DFT results

Formula  System  Method  Remark  Result
elementary step NiI2* → NiI* + I* at the Al/Ni-terminated (110) surface of NiAl  -  r2SCAN+rVV10//rev-vdW-DF2  this method puts whole depositions too far uphill  reaction energy (each species adsorbed separately) 0.25 eV
SiBCN (amorphous, 8 at% H, model formula Si28B24N54C8H10)  reaction B-C + HF → B-F + H-C of one molecule with one B-C bond, at one 1.61 Å bond picked as typical, with the attacked B bonded to 2 N and 1 C, and the leaving C to 1 B and 3 Si at angles of 102°, 110° and 132° to the bond  rev-vdW-DF2 on r2SCAN+rVV10 geometries  the same calculation in r2SCAN+rVV10 missed its lab check on reaction energies; the glass is a bond-switching model; this glass's gap and easiest reactions may be those of defects  reaction energy (from the free gas and the empty glass, negative if favourable) -0.93 eV
elementary step cyclo[C(O)CCHCHCHCHCHCH]* + O* -> cyclo[C(O)CCCHCHCHCHCH]* + OH* on the Cu(111) surface  -  RPBE//rev-vdW-DF2  not checked against measurements  reaction energy (each species adsorbed separately) 0.02 eV
amorphous Al2O3 with 7.2 OH per 100 Å² of surface  reaction [C6H6N]* + MoO2Br2 → Br* + [C6H6N]MoO2Br at a full inhibitor layer of aniline (bound by aniline + OH* → C6H6N* + H2O; 4.5 per nm²), 1.11 nm² cell  optB88-vdW//r2SCAN+rVV10  not checked against measurements; one patch of a glass that a learned potential made; the slab has a lower form  reaction energy (from the separated reactants to the separated products) 0.51 eV
elementary step Ru(OH)* + * → RuO* + H* on Ru(0001)  -  RPBE//rev-vdW-DF2  this method puts whole depositions too far uphill  reaction energy (each species adsorbed separately) 0.13 eV
the reaction cyclo[CCCH2CH2CHCHCH2CH]* → cyclo[CCCH2CH2CCHCH2CH]* + H* on Rh(211)  -  rev-vdW-DF2  not checked against measurements  reaction energy (each species adsorbed separately) 0.33 eV
β-Si3N4(0001) with 6.0 OH and 6.0 NH per nm²  reaction O-H* + MoCp2H2 → O-MoH2(C5H5)* + CpH (MoCp2H2 = bis(cyclopentadienyl)dihydridomolybdenum), 1.50 nm² cell  r2SCAN+rVV10  not checked against measurements; the slab has a lower form  reaction energy (from the separated reactants to the adsorbed products) -0.06 eV; reaction energy (from the separated reactants to the separated products) 1.13 eV; desorption energy of the gaseous product 1.19 eV
bare TiN(100)  reaction SiMe(NMe2)3 → SiMe(NMe2)2* + NMe2* (SiMe(NMe2)3 = tris(dimethylamino)(methyl)silane), 1.16 nm² cell  r2SCAN+rVV10  not checked against measurements  reaction energy (from the separated reactants to the adsorbed products) -1.24 eV